Formula  Symmetry  Method  Result  lab value
tetragonal Fe4YGe2  P42/mnm, #136  r2SCAN  shear elastic modulus 31 GPa; elastic modulus 87 GPa  -
hexagonal CoCaOTe  P63mc, #186  r2SCAN+rVV10  shear elastic modulus 27 GPa; elastic modulus 71 GPa  -
tetragonal MgSiSb2(116)  I-42d, #122  r2SCAN+rVV10  specific surface energy 0.7 J m⁻²  -
Fe3GaSi2  P212121  r2SCAN  bulk modulus 175 GPa  -
Hf4CN  I41md  r2SCAN  elongation of the crystal's equilibrium form 1.01; flatness of the equilibrium crystal habit 1; percentage area of the main crystallographic form in the equilibrium habit 53 %; weighted surface energy γ̄ (Wulff shape) 2.32 J m⁻²; formation energy of a 5-nanometer particle -0.750 eV/atom; sphericity Ψ of the equilibrium particle shape 0.94  -
rhombohedral TiMgN2  R-3m, #166  r2SCANh  computed Eg 1.2 eV  -
GeSe3  P21/m  r2SCAN+rVV10  bulk modulus 21 GPa  GeSe3 (amorphous): bulk modulus = 12.3 GPa (293 K)
monoclinic K2SHI  P21/m, #11  r2SCAN+rVV10  shear elastic modulus 7 GPa; elastic modulus 19 GPa  -
orthorhombic Os3Mn  Pmmm, #47  r2SCAN  bulk modulus 318 GPa  -
rhombohedral magnesium zirconium trioxide  R3c, #161  HSE06  computed smallest direct gap 6.47 eV  -
rhombohedral ordered CdTe0.2S0.8  R3m, #160  r2SCAN+rVV10  bulk modulus 57 GPa  -
LaMoBO6  P21/c  HSE06  computed Eg 5.1 eV  -
Ca4Ta6O19  I23  r2SCAN  shear elastic modulus 33 GPa; elastic modulus 90 GPa  -
rhombohedral TaZr3ScC5  R3m, #160  r2SCAN  cell volume per atom 13 Å^3/atom  -
hexagonal Ir3ThSi2(20-21)  P6/mmm, #191  r2SCAN+rVV10  WF 4.1 eV  -
trigonal BeCd4Te5  P3m1, #156  HSE06  computed Eg 1.7 eV  -